[r²SCAN] cubic LaYOs4 [F-43m]: atomic volume = 18.6 Å³ per atom
[r²SCAN+rVV10] BaPd2P2 [P4/mmm]: atomic volume = 20.6 Å³ per atom
[HSE06] trigonal Li2B3N3Br2 [P321]: calculated minimum direct energy gap = 4.99 eV
[r²SCAN+rVV10] tetragonal RaPdHgIn2 [I4mm]: ΔHf = -0.52 eV per atom
[PBEsol] rhombohedral CsAu2Ga [R-3m]: electrical resistivity due to phonon scattering at 300 K along the least resistive direction = 35.16 μΩ·cm, resistivity anisotropy ρ_max/ρ_min = 26.19, phonon-limited electrical resistivity at 77 K from the Ziman formula = 12.46 μΩ·cm, phonon-limited (1/ρ)(dρ/dT) at T = 300 K = 0.34 % per K, Drude scattering time τ at 300 K = 3.5 fs, ħω_p (PBEsol) = 5.20 eV
[BEEF-vdW] CrB-type HfAl [Cmcm]: atomic volume = 19.0 Å³ per atom
[HSE06] rhombohedral aluminium sulfide (Al2S3) [R-3c]: calculated band gap = 3.37 eV [lab value: Al2S3 (α, P61): band gap = 4.1 eV (300 K)]
[r²SCAN, averaged at 300 K] orthorhombic Si3P2 [Imma]: average effective mass of holes = 0.35 mₑ
[PBEsol] scheelite-type LuVO4 [I41/a]: ΔHf = -3.02 eV per atom
[r²SCAN] PbF2 [P63mc]: ε(0) = 29.4 [lab value: PbF2 (phase not stated): static permittivity = 26.3 (298 K)]
[PBEsol] tetragonal CsIr2As2 [I4/mmm]: room-temperature resistivity = 29.4 μΩ·cm
[r²SCAN] tetragonal AgInGeSe4 [I-4]: magnetic moment per atom = 0.00 μB per atom